DFT results

1. Mo(CO)6 adsorbed at the bare (010) face of β-Ga2O3, adsorbed without dissociation, 0.73/nm²: r2SCAN+rVV10 (remark: the surface is metastable, as it has a lower form) shortest bond from adsorbate Mo to surface Ga 2.73 Å, shortest bond from adsorbate O to surface Ga 1.98 Å, shortest bond from adsorbate C to surface O 1.34 Å, maximum change in Mo–C bond length upon adsorption 0.200 Å, maximum change in C–O bond length upon adsorption 0.111 Å